Simulation summary

Compound & Space group & Case & Method & Calculated band gap Eg [eV] \\
\hline
gold indium tin antimonide (AuIn2Sn2Sb) & R-3m & (11-20) surface plane, 8.1 Å film & r2SCAN & 0.00 \\
yttrium silicide (YSi2) & - & (10-11)-cut slab, about 8 Å thick & HSE06 & 0.00 \\
Cu8In & I4/mmm & (100) surface, 3.9 Å film & PBEsol & 0.00 \\
cesium lead bismuth chloride (CsPbBiCl6) & P312 & (11-20) surface plane, 7.3 Å film & HSE06 & 4.68 \\